hexagonal intermetallic Ta2ReAl3 (P6_3/mmc, no. 194) / r²SCAN / magnetic moment per atom 0.00 μB/atom
orthorhombic LaTi3NbN5 (lanthanum titanium niobium nitride) (Cmc2_1, no. 36) / r²SCAN / magnetic moment per atom 0.00 μB/atom